| Crystal | Symmetry | Theory | E_f [eV per atom] |
|---|---|---|---|
| Ti4Mn3Fe5 | P-3m1 | r²SCAN | -0.09 |
| ScZrRh6Be | F-43m | r²SCAN | -0.70 |
| Y2NbBe4S | R-3m | r²SCAN | -0.73 |
| Li2BeTeBr2 | P3m1 | r²SCAN | -1.28 |